DFT results

adsorbed layer of chlorine atoms on the Si termination of HfSi(210) (lattice constants a > c > b), lateral cell area: 1.07 nm² / harmonic free energies on rev-vdW-DF2 (remark: not checked against measurements; rough, and ignores reactions; a lower bound, as no denser layer was counted) / θeq at 200 °C and 10 Pa Cl2 9.4 per nm² / θeq at 300 °C and 10 Pa Cl2 9.4 per nm² / θeq at 400 °C and 10 Pa Cl2 9.4 per nm²